- Re diffusion along the (10-11)[1-210] symmetric tilt grain boundary in hcp Ru: RPBE (remark: the same calculation in r2SCAN missed its lab check) Q ∥ [1-210] (incl. any defect formation) 3.69 eV, Q ∥ [10-1-2] (incl. any defect formation) 4.26 eV, change in diffusion activation energy from bulk to boundary (direction of lowest activation energy) -1.26 eV, lowest grain-boundary diffusion activation energy relative to bulk, including the segregation energy -1.32 eV
- Ti diffusion along the Σ17 (530)[001] symmetric tilt grain boundary in bcc Mo: r2SCAN meta-GGA (remark: this method missed its lab check) Q ∥ [001] (incl. any defect formation) 2.72 eV, Q ∥ [3-50] (incl. any defect formation) 3.06 eV